HfZrCN (P3m1) by r2SCAN (remark: doubtful: it includes the strain energy of another functional's geometry) -> ΔHf -1.4 eV per atom